Simulation summary

| Crystal | Symmetry | System | Method | Remark | Result |
|---|---|---|---|---|---|
| (101)-oriented alpha-cristobalite SiO<sub>2</sub> with a silanol number of 4.9 OH/nm2 (all single silanols) | - | reaction O-H* + TiCp(NMe2)3 → O-Ti(C5H5)(NMe2)2* + HNMe2 (first ligand exchange), 1.63 nm² supercell | r2SCAN+rVV10 | - | slab HOMO energy vs. vacuum before reaction -8.31 eV; position of the initial slab's lowest empty electronic state relative to E<sub>vac</sub> -1.60 eV; highest occupied level of the slab relative to the vacuum level after the reaction and removal of any gaseous product -5.16 eV; lowest unoccupied energy level of the product slab with respect to vacuum, without any gaseous by-product -2.12 eV |
| lutetium-doped HfO<sub>2</sub> in the polar Pca2_1 phase, Lu on 6.25% of cation sites with compensating V_O on 1.56% of O sites | - | in-plane cell vectors of the polar phase's (111) plane scaled by +2% biaxial strain, own orientation of lowest energy, one special quasi-random Hf<sub>30</sub>Lu<sub>2</sub>O<sub>63</sub> cell | r2SCAN+rVV10 | not checked against measurements | energy difference from the polar Pca2_1 film, E − E<sub>film</sub>(Pca2_1) 0.0 meV per formula unit |
| amorphous oxide with a metal composition of In:Ga:Zn = 1:1:4 | - | O atom (bonded to 1 Ga and 3 Zn; 2.94 Å from the defect) at an O vacancy with one H 2.1 Å away (charge -1; as H on metal; the missing O was bonded to 1 Ga and 2 Zn; the metals nearest to the vacant site are Ga at 1.5 Å, Zn at 1.6 Å, Zn at 1.9 Å, Ga at 3.3 Å and Zn at 3.4 Å) | HSE06 on r2SCAN geometries | such values missed their lab check; a learned potential made the glass; it may ionize in a larger cell; metals trap two of the electrons, and in HSE06 such forms are almost never as stable as charge +1 | electric quadrupole coupling constant C_Q of the O-17 nucleus 2.80 MHz |
| hydrogenated amorphous silicon, with 10% H (modelled as H12Si108) | - | reaction Si-Si + HCl → Si-Cl + H-Si of one molecule with one Si-Si bond, at one 2.29 Å bond picked as typical, with the attacked Si bonded to 1 H and 3 Si, and the leaving Si to 4 Si at angles of 103°, 113° and 123° to the bond | PBE0-D3(BJ) on r2SCAN+rVV10 geometries | a learned potential made the glass; the attacked bond doesn't fully break | calculated gamma-point energy gap of the simulation cell at the TS geometry 2.19 eV; calculated Γ-point band gap of the product supercell 2.10 eV |
| bare GaAs(110) | - | reaction SiH4(g) → SiH3* + H* (dissociative adsorption; SiH3 goes to the As atom and H to the Ga atom) at two top atoms that face each other across a trough (bare Ga and bare As), 1.35 nm² surface cell | transition-state theory on ωB97M-V//r2SCAN+rVV10 | r2SCAN+rVV10 missed its lab check on barriers | log10 r (r in s⁻¹ per free site), from the gas phase at 1 Torr and 400 °C -0.5; log10 r (r in s⁻¹ per free site), from the gas phase at 1 Torr and 550 °C 0.0; log10 r (r in s⁻¹ per free site), from the gas phase at 1 Torr and 700 °C 0.3; log10 of the rate constant in s⁻¹ from the adsorbed state at 400 °C 6.2; log10 of the rate constant in s⁻¹ from the adsorbed state at 550 °C 7.1; log10 of the rate constant in s⁻¹ from the adsorbed state at 700 °C 7.7 |
| rutile SnO<sub>2</sub>, clean (110) surface | - | ordered monolayer of the carboxylic acid C13H26O2 (R-COOH → RCOO* + H*, R = dodecyl, H* on a surface anion), areal density 2.33 nm⁻², 1-molecule supercell | rev-vdW-DF2 | not checked against measurements; sensitive to the slab's thickness | reaction energy per molecule relative to the uncoated surface and gas-phase molecules (negative = favorable) -3.38 eV; grafting energy per unit area from the vapour onto the ungrafted surface (negative = favourable) -7.9 eV/nm² |
| the reaction H2* + Cl* → HCl* + H* on Al/Co-terminated CoAl(110) precovered with 7.7 Cl per nm² | - | 0.91 nm² cell | harmonic transition-state theory on r2SCAN+rVV10//rev-vdW-DF2 | the same calculation in rev-vdW-DF2 missed its lab check on clean surfaces' barriers; the energy of spin polarization is rev-vdW-DF2's; DFT didn't follow the whole path; the slab's lower magnetic state isn't used | log₁₀(k_−1/s⁻¹), reverse step, per site with θ = 1 for each reacting adsorbate, T = 300 °C 6.2 |
| rutile GeO<sub>2</sub> | P4<sub>2</sub>/mnm | molybdenum interstitial | G0W0 from r2SCAN + r2SCAN relaxation energies | a lower state may be missing; less sure for a partly filled d or f shell; an unsure finite-size correction; the host's gap may be too narrow; not converged with the cell's size; not checked against measurements | (6+/5+) defect level above the top of the valence band 0.45 eV |
| hydroxylated wurtzite ZnO(10-10), with 3.0 terminal OH, 3.0 bridging OH and 3.0 H2O per nm² | - | C atom (in C2H6Al; bonded to 3 H and Al; one of 2 alike) of the adsorbed product of the step O-H* + AlMe3 → O-AlMe2* + CH4, coverage 0.75 per nm² | PBEsol ΔSCF on r2SCAN+rVV10 geometries | its lab check passed, but had no case like this; the product may have lower forms | C 1s binding energy (referenced to the vacuum level of the adsorbate-free surface, calibrated to one measured line) 287.86 eV |
| IrCl(CO) adsorbed on Si-terminated IrSi(011) (axes b < a < c) precovered with 2.5 Cl per nm² | - | 1.57 nm² cell | r2SCAN+rVV10//rev-vdW-DF2 | the same calculation in rev-vdW-DF2 missed its lab check on clean surfaces; an adsorbed state may be short-lived | E<sub>form</sub> (ref. Ir(s), CH<sub>4</sub>(g), H<sub>2</sub>O(g), HCl(g), H<sub>2</sub>(g)) 0.60 eV; adsorption energy difference from the bare surface (positive if weaker) 0.10 eV |
| the reaction H2O2* → 2 OH* on Ir(111) precovered with 1.9 (Cp) per nm² | - | 1.61 nm² cell | harmonic transition-state theory on rev-vdW-DF2 | this method missed its lab check on clean surfaces' barriers; the layer has a lower arrangement that the search missed | log10 of the forward rate constant in s⁻¹ at 200 °C 12.7; log10 of the forward rate constant in s⁻¹ at 300 °C 12.8; log10 of the forward rate constant in s⁻¹ at 400 °C 12.8; log₁₀(k_−1/s⁻¹), reverse step, per site with θ = 1 for each reacting adsorbate, T = 300 °C -9.3 |
| aqueous equilibrium [Y(H<sub>2</sub>O)<sub>8</sub>]³⁺ + C<sub>2</sub>H<sub>4</sub>O<sub>7</sub>P<sub>2</sub>⁴⁻ ⇌ [Y(C<sub>2</sub>H<sub>4</sub>O<sub>7</sub>P<sub>2</sub>)(H<sub>2</sub>O)<sub>4</sub>]⁻ + 4 H<sub>2</sub>O | - | ligand, in any protonation state: 1-hydroxyethane-1,1-diphosphonate | ωB97M-V/SMD//B3LYP-D4 with no outer waters | this method missed its lab check; the method's mean absolute error on like measurements is 9.3 log units | log10 of the stability constant at 25 °C 34.3; standard Gibbs free energy of reaction at 25 °C -196.0 kJ/mol |